reaction H2* + O* → OH* + H* on Si-terminated hexagonal MoSi2(10-11) by harmonic transition-state theory on r2SCAN+rVV10//rev-vdW-DF2 (remark: the same calculation in rev-vdW-DF2 missed its lab check on barriers) → log10(k_f/s⁻¹) at 200 °C, per site at unit coverages 2.1, log10(k_f/s⁻¹) at 300 °C, per site at unit coverages 3.3, log10(k_f/s⁻¹) at 400 °C, per site at unit coverages 4.2, log10 of the reverse rate constant in s⁻¹ at 300 °C, per site at unit coverages 1.0
CHNC(CH3)NC* + O* -> CNC(CH3)NC* + OH* on Co (0001) by harmonic transition-state theory on optB88-vdW//rev-vdW-DF2 (remark: the same calculation in rev-vdW-DF2 missed its lab check on barriers) → log10(k_f/s⁻¹) at 200 °C, per site at unit coverages 3.2, log10(k_f/s⁻¹) at 300 °C, per site at unit coverages 5.2, log10(k_f/s⁻¹) at 400 °C, per site at unit coverages 6.5, log10 of the reverse rate constant in s⁻¹ at 300 °C, per site at unit coverages 1.9
the reaction Al(CH3)3I* → Al(CH3)2I* + CH3* on Mo(110) by harmonic transition-state theory on RPBE//rev-vdW-DF2 (remark: an adsorbate has partly split; a pose with a barely broken bond is lower; a reactant or product has no intact minimum; further bonds break past the saddle) → log10 of the rate constant of the forward reaction in s⁻¹ at 200 °C 8.8, log10 of the rate constant of the forward reaction in s⁻¹ at 300 °C 9.4, log10 of the rate constant of the forward reaction in s⁻¹ at 400 °C 9.9
the reaction Si2* → 2 Si* on Si-terminated IrSi(011) (axes b < a < c) by harmonic transition-state theory on rev-vdW-DF2 (remark: this method missed its lab check on barriers) → log10 of the rate constant of the forward reaction in s⁻¹ at 200 °C 11.0, log10 of the rate constant of the forward reaction in s⁻¹ at 300 °C 11.3, log10 of the rate constant of the forward reaction in s⁻¹ at 400 °C 11.5, log10 of the reverse rate constant in s⁻¹ at 300 °C, per site at unit coverages 9.0
elementary step SiClF2* + * → SiF2* + Cl* on Mo3Si(110) with Si termination by harmonic transition-state theory on rev-vdW-DF2 (remark: this method missed its lab check on barriers) → log10 of the rate constant of the forward reaction in s⁻¹ at 200 °C 8.4, log10 of the rate constant of the forward reaction in s⁻¹ at 300 °C 9.3, log10 of the rate constant of the forward reaction in s⁻¹ at 400 °C 9.9, log10 of the reverse rate constant in s⁻¹ at 300 °C, per site at unit coverages 11.8
elementary step SiHF* + * → SiF* + H* on Rh(111) by harmonic transition-state theory on optB88-vdW//rev-vdW-DF2 (remark: the same calculation in rev-vdW-DF2 missed its lab check on barriers; the saddle is mainly another motion than the bond's breaking) → log10 of the rate constant of the forward reaction in s⁻¹ at 200 °C 12.1, log10 of the rate constant of the forward reaction in s⁻¹ at 300 °C 12.2, log10 of the rate constant of the forward reaction in s⁻¹ at 400 °C 12.2, log10 of the reverse rate constant in s⁻¹ at 300 °C, per site at unit coverages 5.2
elementary step CH3C(CH3)O* + * → CH3CCH3* + O* on W(110) by harmonic transition-state theory on optB88-vdW//rev-vdW-DF2 (remark: the same calculation in rev-vdW-DF2 missed its lab check on barriers) → log10 of the rate constant of the forward reaction in s⁻¹ at 200 °C 11.6, log10 of the rate constant of the forward reaction in s⁻¹ at 300 °C 11.9, log10 of the rate constant of the forward reaction in s⁻¹ at 400 °C 12.1, log10 of the reverse rate constant in s⁻¹ at 300 °C, per site at unit coverages 1.7, log10 of the reactive sticking coefficient at 300 °C 0.0
elementary step CH3CH2CH3* + * → CH3CH2CH2* + H* on Ru(10-15) by harmonic transition-state theory on optB88-vdW//rev-vdW-DF2 (remark: the same calculation in rev-vdW-DF2 missed its lab check on barriers) → log10 of the rate constant of the forward reaction in s⁻¹ at 200 °C 7.9, log10 of the rate constant of the forward reaction in s⁻¹ at 300 °C 8.7, log10 of the rate constant of the forward reaction in s⁻¹ at 400 °C 9.2, log10 of the reverse rate constant in s⁻¹ at 300 °C, per site at unit coverages 5.3, log10 of the reactive sticking coefficient at 300 °C -1.6
scission of AlH(CH3)2* into Al(CH3)2* and H* on γ-TiAl(110) terminated by Al by harmonic transition-state theory on r2SCAN+rVV10//rev-vdW-DF2 (remark: the same calculation in rev-vdW-DF2 missed its lab check on barriers; the slab's lower magnetic state isn't used; further bonds break past the saddle) → log10 of the rate constant of the forward reaction in s⁻¹ at 200 °C 13.0, log10 of the rate constant of the forward reaction in s⁻¹ at 300 °C 13.1, log10 of the rate constant of the forward reaction in s⁻¹ at 400 °C 13.1, log10 of the reverse rate constant in s⁻¹ at 300 °C, per site at unit coverages 10.6, log10 of the reactive sticking coefficient at 300 °C 0.0
the reaction Ir(acac)(CO)2* → Ir(CO)2* + acac* on Ir(211), acac: acetylacetonate by harmonic transition-state theory on r2SCAN+rVV10//rev-vdW-DF2 (remark: the same calculation in rev-vdW-DF2 missed its lab check on barriers; the barrier may be too low, as DFT didn't follow the whole path) → log10 of the rate constant of the forward reaction in s⁻¹ at 200 °C 11.9, log10 of the rate constant of the forward reaction in s⁻¹ at 300 °C 12.1, log10 of the rate constant of the forward reaction in s⁻¹ at 400 °C 12.2, log10 of the reverse rate constant in s⁻¹ at 300 °C, per site at unit coverages 6.2, log10 of the reactive sticking coefficient at 300 °C 0.0
hydrogen loss from adsorbed SiH2F2 (SiH2F2* → SiHF2* + H*) on the Ni/Si-terminated NiSi(010) slab with bulk axes b < a < c by harmonic transition-state theory on rev-vdW-DF2 (remark: this method missed its lab check on barriers) → log10 of the rate constant of the forward reaction in s⁻¹ at 200 °C 12.0, log10 of the rate constant of the forward reaction in s⁻¹ at 300 °C 12.2, log10 of the rate constant of the forward reaction in s⁻¹ at 400 °C 12.4, log10 of the reverse rate constant in s⁻¹ at 300 °C, per site at unit coverages 7.8, log10 of the reactive sticking coefficient at 300 °C 0.0
the reaction MoH2* → MoH* + H* on Mo/N-terminated β-Mo2N(001) by harmonic transition-state theory on r2SCAN+rVV10//rev-vdW-DF2 (remark: the same calculation in rev-vdW-DF2 missed its lab check on barriers) → log10 of the rate constant of the forward reaction in s⁻¹ at 200 °C 5.9, log10 of the rate constant of the forward reaction in s⁻¹ at 300 °C 7.3, log10 of the rate constant of the forward reaction in s⁻¹ at 400 °C 8.3, log10 of the reverse rate constant in s⁻¹ at 300 °C, per site at unit coverages 11.6
elementary step HCO* + * → CO* + H* on NiSi2(111) with Si termination by harmonic transition-state theory on optB88-vdW//rev-vdW-DF2 (remark: the same calculation in rev-vdW-DF2 missed its lab check on barriers) → log10 of the rate constant of the forward reaction in s⁻¹ at 200 °C 6.5, log10 of the rate constant of the forward reaction in s⁻¹ at 300 °C 8.0, log10 of the rate constant of the forward reaction in s⁻¹ at 400 °C 9.0, log10 of the reverse rate constant in s⁻¹ at 300 °C, per site at unit coverages 9.5
CH2CCH(a) → CH2C(a) + CH(a) on the copper (111) surface by harmonic transition-state theory on RPBE//rev-vdW-DF2 → log10 of the rate constant of the forward reaction in s⁻¹ at 200 °C -5.0, log10 of the rate constant of the forward reaction in s⁻¹ at 300 °C -2.0, log10 of the rate constant of the forward reaction in s⁻¹ at 400 °C 0.1, log10 of the reverse rate constant in s⁻¹ at 300 °C, per site at unit coverages 8.7
reaction CH2C(C)CH2* → CH2C(C)CH* + H* on Al-terminated RuAl(100) precovered with 1.9 tmm per nm², 1.07 nm² cell, tmm: trimethylenemethane by harmonic transition-state theory on optB88-vdW//rev-vdW-DF2 (remark: the same calculation in rev-vdW-DF2 missed its lab check on clean surfaces' barriers) → log10 of the rate constant of the forward reaction in s⁻¹ at 200 °C -5.1, log10 of the rate constant of the forward reaction in s⁻¹ at 300 °C -1.9, log10 of the rate constant of the forward reaction in s⁻¹ at 400 °C 0.3, log10 of the reverse rate constant in s⁻¹ at 300 °C, per site at unit coverages 8.6
SiHF* ⟶ SiH* + F* at the Ni-terminated (100) facet of δ-phase Ni2Si (lattice constants b < a < c) by harmonic transition-state theory on RPBE//rev-vdW-DF2 → log10 of the rate constant of the forward reaction in s⁻¹ at 200 °C -2.4, log10 of the rate constant of the forward reaction in s⁻¹ at 300 °C 0.2, log10 of the rate constant of the forward reaction in s⁻¹ at 400 °C 2.1, log10 of the reverse rate constant in s⁻¹ at 300 °C, per site at unit coverages 5.2